According to hybrid DFT (HSE06), KPu3Cl8 (Pm-3m) has a calculated energy gap for one spin direction of 6.37 eV.

According to r²SCAN+rVV10, monoclinic As1 Cu1 O4 (C2/m, monoclinic) has a ∂Eg/∂p of -15.6 meV/GPa, a calculated V(dE_g/dV) of 0.76 eV, a calculated dE_g^dir/d ln V of 0.80 eV and an incompressibility K of 48.4 GPa.

At the DFT (r2SCAN) level, orthorhombic Cr1 Ir4 V3 (Cmmm, orthorhombic) shows a worst-axis ρ0λ of 13.8 ×10⁻¹⁶ Ω m² and a spin polarisation of the current of 6 %.

At the DFT (r2SCAN) level, orthorhombic As1 Ni1 Sn1 Sr1 (Cmcm, orthorhombic) shows a density of states at the Fermi energy including spin-orbit interaction of 0.51 per eV per atom.

According to r²SCAN + spin-orbit coupling, monoclinic Ba1 Fr2 Nb2 O7 (C2/m, monoclinic) has a valence-band spin splitting of 0.00 meV, a linear-in-k valence-band spin-splitting parameter of 0.00 eV Å, a conduction-band spin splitting of 0.00 meV and a spin-splitting parameter α of the conduction band of 0.00 eV Å.

At the r²SCAN+rVV10 level, monoclinic Br2 O2 Pb2 Zn1 (C2/m, monoclinic) shows a hole density-of-states effective mass of 0.94 mₑ, an effective density of states in the valence band at 300 K of 2.3e+19 cm⁻³ and an energy offset between the first and second valence bands of 0.57 eV.

At the DFT (r2SCAN) level, trigonal Ge2 Li1 Pt2 Y1 (P-3m1, trigonal) shows an interband contribution to ε2 at 3 eV of 8.2 and an interband contribution to ε2 at 5 eV of 8.1.

According to DFT (r2SCAN), BaLa2Zn3 (P4/mmm) has an average Bader volume per Ba atom of 30.2 Å^3, an average Bader volume per La atom of 26.1 Å^3 and an average Bader volume per Zn atom of 29.8 Å^3.

According to DFT (r2SCAN), Pd6Ag5As (Immm) has a number of 4d electrons per palladium atom in filled states of 9.4, an occupied Pd 4d band center relative to the Fermi level of -2.55 eV, a number of 4d electrons per silver atom in filled states of 9.8, an occupied Ag 4d band center relative to the Fermi level of -4.34 eV, a number of 4s electrons per arsenic atom in filled states of 1.6 and an occupied As 4s band center relative to the Fermi level of -12.10 eV.

At the DFT (r2SCAN) level, rhombohedral Ce1 N1 P1 Zn1 (R-3m, rhombohedral) shows a Bader partial charge averaged over Ce sites of 1.98 e, a Bader partial charge averaged over Zn sites of 0.65 e, a Bader partial charge averaged over P sites of -1.16 e and a Bader partial charge averaged over N sites of -1.47 e.

According to DFT (r2SCAN), YAuPb (F-43m) (remark: metallic, and in good metals electrons carry most of the heat) has a Pugh's ratio B/G of 2.05, a longitudinal speed of sound of 3.56 km/s, a vt of 1.93 km/s, an average sound velocity of 2.16 km/s, a θD of 216 K and a κL,min of 0.47 W/(m K).

According to DFT (r2SCAN), tetragonal Ba1 Br1 F5 Pb2 (P4/nmm, tetragonal) has an average Bader volume per Ba atom of 22.8 Å^3, an average Bader volume per Pb atom of 22.4 Å^3, an average Bader volume per Br atom of 37.1 Å^3 and an average Bader volume per F atom of 13.6 Å^3.

According to r²SCAN+U, orthorhombic Li2 Mn1 Na1 O4 (Pmn2₁, orthorhombic) has a dNN(Mn–O) of 1.69 Å, a dNN(Li–O) of 1.95 Å and a dNN(Na–O) of 2.26 Å.

At the r²SCAN + spin-orbit coupling level, monoclinic F6 Sn2 Zn1 (P2₁/c, monoclinic) shows a r²SCAN energy gap with spin-orbit interaction of 4.35 eV.

At the r²SCAN+U level, trigonal Ac3 Li1 Mn2 O9 (P-3m1, trigonal) shows a Bader partial charge averaged over Li sites of 0.90 e, a Bader partial charge averaged over Mn sites of 1.96 e, a Bader partial charge averaged over Ac sites of 2.29 e and a Bader partial charge averaged over O sites of -1.30 e.

At the DFT (r2SCAN) level, orthorhombic Cu4 Mg4 Y3 (Immm, orthorhombic) shows a Bader partial charge averaged over Y sites of 1.52 e, a Bader partial charge averaged over Mg sites of 1.32 e and a Bader partial charge averaged over Cu sites of -2.46 e.

According to r²SCAN+U, orthorhombic Ba1 Cr2 O4 (Pmmn, orthorhombic) has an electron effective mass me* along the a direction of 0.61 mₑ, an electron mass parallel to the c-axis of 0.92 mₑ and a b-axis electron effective mass of 1.9 mₑ.

At the DFT (r2SCAN) level, NaTl2YF6 (C2/m) shows an electric field gradient Vzz at Y of -1.44 ×10²¹ V/m² and an EFG asymmetry parameter η at the Y site of 0.37.

According to r²SCAN+rVV10, triclinic C₁₄H₁₂N₂O (P-1, triclinic) has a number of 2p electrons per carbon atom in filled states of 2.7, a DOS-weighted average of E − E_VBM over occupied C 2p states of -4.79 eV, a number of 1s electrons per hydrogen atom in filled states of 0.7, a DOS-weighted average of E − E_VBM over occupied H 1s states of -5.36 eV, a number of 2p electrons per oxygen atom in filled states of 4.7 and a DOS-weighted average of E − E_VBM over occupied O 2p states of -3.22 eV.

At the r²SCAN+rVV10 level, monoclinic Br4 Nd1 Tl1 (C2/c, monoclinic) shows a me* (DOS) of 8.0 mₑ, a Nc at 300 K of 5.7e+20 cm⁻³, an energy separation to the next conduction band of 0.00 eV, a valence-band hole effective mass of 1.4 mₑ, a hole density-of-states effective mass of 1.7 mₑ and an effective density of states in the valence band at 300 K of 5.4e+19 cm⁻³.

According to DFT (r2SCAN), trigonal Ba3 O9 Pa1 Pb2 (P-3m1, trigonal) has a mean atomic volume of 16.9 Å3/atom.

According to DFT (r2SCAN), monoclinic Cu1 Sb1 Zr2 (P2₁/m, monoclinic) has an interband contribution to ε2 at 0.5 eV of 40, an interband contribution to ε2 at 0.75 eV of 28, an interband contribution to ε2 at 1 eV of 19, an interband contribution to ε2 at 1.25 eV of 16, an interband contribution to ε2 at 1.5 eV of 13 and an interband contribution to ε2 at 2 eV of 16.

At the hybrid DFT (HSE06) level, rhombohedral At1 Cl2 Fr1 (R-3m, rhombohedral) shows a calculated bandgap energy of 3.02 eV.

At the DFT (r2SCAN) level, Ce8TaS17 (C2/m) shows a worst-axis ρ0λ of 530 ×10⁻¹⁶ Ω m² and a spin polarisation of the current of 100 %.